Computed values

Calculations on the recoil ejection of F from the surface of fluorinated (-111)-oriented surface of monoclinic-phase HfO2 with fluorine at 18.3 atoms per square nanometre (kick 25° from the outward normal at a random open azimuth to the F atom, which has 1 F-Hf bond to the surface and is outermost, 1.31 nm² cell at 0 K) with r2SCAN molecular dynamics (remark: not checked against measurements) yield an Eth for recoil ejection of 7.94 eV and a threshold recoil energy / frozen-atom removal energy of 1.11.